First-principles data

With r2SCAN, we obtain for Sc2Cr3Si4(001) (space group P4_12_12) (outermost layer Cr, subsurface Sc and, on the other side, outermost layer Sc, subsurface Si) a mean surface energy of 2.01 J/m² and a mean tensile surface stress averaged over directions of 0.3 N/m.
With r2SCAN, we obtain for TiMoCu(001) (space group P4/nmm) (outermost layer Cu, subsurface Cu and, on the other side, outermost layer Ti, subsurface Mo) a mean surface energy of 2.17 J/m² and a mean tensile surface stress averaged over directions of 1.4 N/m.
With r2SCAN, we obtain for TmNi4Cd(111) (space group F-43m) (outermost layer a half layer of Cd, subsurface Ni and, on the other side, outermost layer a half layer of Cd, subsurface 3 Ni) a mean surface energy of 1.95 J/m² and a mean tensile surface stress averaged over directions of 1.7 N/m.
Calculations on Zn2GeSiN4(001) (space group I-4) (outermost layer a half layer of ZnGe, subsurface 2 N) with r2SCAN yield a mean surface energy of 3.14 J/m² and a mean tensile surface stress averaged over directions of 0.8 N/m.
Calculations on MnSn(10-10) (space group P6/mmm) (outermost layer a half layer of MnSn, subsurface Sn) with r2SCAN yield a mean surface energy of 0.98 J/m² and a mean tensile surface stress averaged over directions of 0.5 N/m.
Calculations on La3Gd5O12(101) (space group I2_12_12_1) (outermost layer O, subsurface GdO, La2O2, GdO, O and GdO and, on the other side, outermost layer LaO2, subsurface Gd2O2) with r2SCAN yield a mean surface energy of 1.05 J/m², a filled surface states above valence top of 0.22 eV, an empty surface states below conduction bottom of 0.58 eV and a mean tensile surface stress averaged over directions of 0.4 N/m.
With r2SCAN+rVV10, we obtain for K6CoSe4(0001) (space group P6_3mc) (outermost layer a half layer of K, subsurface 3 K and Se and, on the other side, outermost layer a half layer of K, subsurface Co) a mean surface energy of 0.42 J/m² and a mean tensile surface stress averaged over directions of -0.1 N/m.
With r2SCAN, we obtain for hexagonal Fe7C3(10-11) (outermost layer 3 Fe, subsurface Fe2C2 and, on the other side, outermost layer C, subsurface Fe) a mean surface energy of 2.15 J/m² and a mean tensile surface stress averaged over directions of 1.5 N/m.
Calculations on Mn2VGa(111) (space group Fm-3m) (outermost layer a half layer of Mn, subsurface V and, on the other side, outermost layer a half layer of Mn, subsurface Ga) with r2SCAN yield a mean surface energy of 1.98 J/m² and a mean tensile surface stress averaged over directions of 0.6 N/m.
Calculations on GaCr4S8(311) (space group F-43m) (outermost layer Cr, subsurface 2 S (out of 3 S) and Cr and, on the other side, outermost layer S (out of 3 S), subsurface S, Ga and 2 Cr) with r2SCAN yield a mean surface energy of 0.56 J/m² and a mean tensile surface stress averaged over directions of 0.5 N/m.
Calculations on TiNbC2(10-11) (space group R-3m) (outermost layer C, subsurface Nb and, on the other side, outermost layer Ti, subsurface C) with r2SCAN yield a mean surface energy of 3.39 J/m² and a mean tensile surface stress averaged over directions of 0.5 N/m.
With r2SCAN+rVV10, we obtain for the (100) surface of Ge2SbS3 (space group P21/m) (ending in S over Sb and, on the other side, ending in S over Ge) a mean surface energy of 0.25 J/m² and a mean tensile surface stress averaged over directions of 0.2 N/m.
Calculations on SbTeSe(001) (space group C2/m) (outermost layer a half layer of Sb, subsurface Se and, on the other side, outermost layer a half layer of Sb, subsurface Te) with r2SCAN+rVV10 yield a mean surface energy of 0.44 J/m² and a mean tensile surface stress averaged over directions of 0.6 N/m.
With r2SCAN, we obtain for LaMn4Al8(101) (space group I4/mmm) (outermost layer LaMn2Al2, subsurface Al and, on the other side, outermost layer Al, subsurface Al and Mn2Al2) a mean surface energy of 1.51 J/m² and a mean tensile surface stress averaged over directions of 0.4 N/m.
Calculations on BaRhIrO6(10-10) (space group P312) (outermost layer Rh, subsurface 2 O and, on the other side, outermost layer BaO2, subsurface Ir) with r2SCAN yield a mean surface energy of 1.13 J/m² and a mean tensile surface stress averaged over directions of -0.3 N/m.
With r2SCAN, we obtain for Cr2GaN(0001) (space group P6_3/mmc) (outermost layer Cr, subsurface N and, on the other side, outermost layer Ga, subsurface Cr) a mean surface energy of 1.98 J/m² and a mean tensile surface stress averaged over directions of 2.2 N/m.
With r2SCAN, we obtain for TbMn6Sn6(0001) (space group P6/mmm) (outermost layer 2 Sn, subsurface Sn and, on the other side, outermost layer Sn, subsurface 3 Mn) a mean surface energy of 0.88 J/m² and a mean tensile surface stress averaged over directions of 1.5 N/m.
With r2SCAN, we obtain for CaYAu2Ga4(011) (space group Amm2) (outermost layer Y, subsurface Au and, on the other side, outermost layer Ca, subsurface Au) a mean surface energy of 1.15 J/m² and a mean tensile surface stress averaged over directions of 1.3 N/m.
Calculations on V5Ge3(0001) (space group P6_3/mcm) (outermost layer 2 V, subsurface V3Ge3 and, on the other side, outermost layer V3Ge3, subsurface 2 V) with r2SCAN yield a mean surface energy of 1.73 J/m² and a mean tensile surface stress averaged over directions of 2.1 N/m.
Calculations on Ba4Zr3TiO12(100) (space group P4/mmm) (outermost layer Zr3TiO8, subsurface Ba4O4 and, on the other side, outermost layer Ba4O4, subsurface Zr3TiO8) with r2SCAN yield a mean surface energy of 1.11 J/m², a filled surface states above valence top of 0.98 eV and a mean tensile surface stress averaged over directions of 1.7 N/m.
With r2SCAN, we obtain for CaCu(100) (space group P2_1/m) (outermost layer CaCu, subsurface CaCu and, on the other side, outermost layer Ca, subsurface Cu and Ca) a mean surface energy of 0.64 J/m² and a mean tensile surface stress averaged over directions of 0.5 N/m.
With r2SCAN, we obtain for BaPtP(111) (space group P2_13) (outermost layer a half layer of Ba, subsurface P and, on the other side, outermost layer a half layer of Ba, subsurface Pt) a mean surface energy of 0.86 J/m² and a mean tensile surface stress averaged over directions of 0.6 N/m.
With r2SCAN+rVV10, we obtain for Sr2ZrTe4(010) (space group Pbam) (outermost layer Sr, subsurface Te and, on the other side, outermost layer Te, subsurface Zr) a mean surface energy of 0.49 J/m² and a mean tensile surface stress averaged over directions of 0.3 N/m.
With r2SCAN, we obtain for TaNbGaC(10-11) (space group P6_3mc) (outermost layer C, subsurface Ga and Ta and, on the other side, outermost layer Ga, subsurface Nb) a mean surface energy of 2.34 J/m² and a mean tensile surface stress averaged over directions of 1.4 N/m.
With r2SCAN+rVV10, we obtain for Ag3VSe3S(0001) (space group R3m) (outermost layer V, subsurface 3 Se and, on the other side, outermost layer 3 Ag, subsurface S) a mean surface energy of 0.54 J/m² and a mean tensile surface stress averaged over directions of 0.2 N/m.
With r2SCAN, we obtain for La5Ge3(10-10) (space group P6_3/mcm) (outermost layer LaGe, subsurface La and, on the other side, outermost layer La, subsurface La and Ge) a mean surface energy of 0.89 J/m² and a mean tensile surface stress averaged over directions of 1.0 N/m.
With r2SCAN, we obtain for ScCo6Ge6(10-11) (space group P-62m) (outermost layer a half layer of Sc, subsurface Ge) a mean surface energy of 1.58 J/m² and a mean tensile surface stress averaged over directions of 1.4 N/m.
With r2SCAN, we obtain for CeMg2Ni9(10-11) (space group R-3m) (outermost layer Ce, subsurface Ni and, on the other side, outermost layer Ni, subsurface Mg) a mean surface energy of 1.92 J/m² and a mean tensile surface stress averaged over directions of 1.4 N/m.
With r2SCAN, we obtain for InIrO4(100) (space group P2_1/c) (outermost layer O, subsurface Ir and, on the other side, outermost layer O, subsurface In) a mean surface energy of 1.89 J/m² and a mean tensile surface stress averaged over directions of 2.5 N/m.
With r2SCAN, we obtain for Hf3Mn2Ga6(010) (space group Pmmn) (outermost layer HfGa4, subsurface Ga and, on the other side, outermost layer Ga, subsurface Hf) a mean surface energy of 1.61 J/m² and a mean tensile surface stress averaged over directions of 2.1 N/m.
Calculations on Zn5Se4S(01-120) (space group R3m) (outermost layer Zn5Se4S, subsurface Zn5Se4S) with r2SCAN yield a mean surface energy of 0.43 J/m² and a mean tensile surface stress averaged over directions of 0.3 N/m.
Calculations on the (110) surface of Y4Mg2C (space group Cmmm) (ending in Y over YC and, on the other side, ending in Mg over Y) with r2SCAN yield a mean surface energy of 1.14 J/m² and a mean tensile surface stress averaged over directions of 0.7 N/m.